First-principles data

crystal, symmetry, system, method, BEEF-vdW-computed energy of adsorption for CO [eV]
NbPt2, Immm, (110) surface, "BEEF-vdW, on RPBE's structures", -1.07